At the r2SCAN meta-GGA level, KRh₂As₂ (I4/mmm) shows a maximum phonon energy of 35 meV.

According to PBEsol + SOC, Sc3As2Te (I4/mmm) has a maximum phonon energy of 35 meV.

According to r2SCAN meta-GGA, YNi₆Si₄ (P-6m2) has a maximum phonon energy of 52 meV.

At the r2SCAN meta-GGA level, α-diplatinum silicide shows a maximum phonon energy of 54 meV.

At the PBEsol + SOC level, Sc₄AsTe₃ (Cmmm) shows a maximum phonon energy of 32 meV.

At the PBEsol + SOC level, HfTiN₂ (P4/mmm) shows a maximum phonon energy of 81 meV.

According to r2SCAN meta-GGA, TbRuSi (Pnma) has a maximum phonon energy of 45 meV.

At the r2SCAN meta-GGA level, V4Al3 (I4/mmm) shows a maximum phonon energy of 48 meV.

According to r2SCAN meta-GGA, Pt₃Te₂ (R32) has a maximum phonon energy of 23 meV.

According to r2SCAN meta-GGA, Cu7Ag (Fm-3m) has a maximum phonon energy of 33 meV.

At the r2SCAN meta-GGA level, β-MoNi₄ shows a maximum phonon energy of 36 meV.

At the r2SCAN meta-GGA level, 1T-titanium ditelluride (P-3m1) shows a maximum phonon energy of 34 meV.

According to PBEsol + SOC, HfMoAs (P-62m) has a maximum phonon energy of 43 meV.

At the PBEsol + SOC level, YAgSb2 (P4/nmm) shows a maximum phonon energy of 21 meV.

According to r2SCAN meta-GGA, Ti₄C₃O (R-3m) has a maximum phonon energy of 89 meV.

According to r2SCAN meta-GGA, antiperovskite Lu₃InN (Pm-3m) has a maximum phonon energy of 60 meV.

At the r2SCAN meta-GGA level, EuGe2-type strontium digermanide shows a maximum phonon energy of 28 meV.

At the r2SCAN meta-GGA level, Pd₄Se (P-42₁c) shows a maximum phonon energy of 27 meV.

At the PBEsol + SOC level, ZrTa₃C₄ (Pm-3m) shows a maximum phonon energy of 91 meV.

According to PBEsol + SOC, Ta₅Al₃C (P6₃/mcm) has a maximum phonon energy of 90 meV.

According to r2SCAN meta-GGA, YbIrIn₅ (P4/mmm) has a maximum phonon energy of 22 meV.

At the r2SCAN meta-GGA level, CsGa₇ (R-3m) shows a maximum phonon energy of 31 meV.

At the r2SCAN meta-GGA level, Ta₂V₃Si (P6₃/mmc) shows a maximum phonon energy of 54 meV.

At the r2SCAN meta-GGA level, TiNbMo (P3m1) shows a maximum phonon energy of 34 meV.

At the PBEsol + SOC level, Ta₂C (tantalum hemicarbide) (Pnnm) shows a maximum phonon energy of 92 meV.

According to r2SCAN meta-GGA, Y2RhIrAl (Imm2) has a maximum phonon energy of 45 meV.

According to r2SCAN meta-GGA, Ir (iridium) (P6₃/mmc) has a maximum phonon energy of 25 meV.

At the r2SCAN meta-GGA level, SrNiSi₃ (I4mm) shows a maximum phonon energy of 44 meV.

At the r2SCAN meta-GGA level, ThSi2-type barium digermanide shows a maximum phonon energy of 28 meV.

At the r2SCAN meta-GGA level, BaSrPdAg (Amm2) shows a maximum phonon energy of 16 meV.

At the PBEsol + SOC level, Sr₂Pb₃ (P4/mbm) shows a maximum phonon energy of 16 meV.

At the PBEsol on HSE06 bands + SOC level, holes in GeS2 (I-42d) (remark: The power factor isn't converged with the carriers' mesh of wavevectors) shows a maximum phonon energy of 52 meV.